Formula & Symmetry & Functional & Interband part of Im ε(ω) at a photon energy of 3 eV & Interband part of Im ε(ω) at a photon energy of 5 eV \\
\hline
Nb$_2$FeIn & P4/mmm & r²SCAN & 23 & 13 \\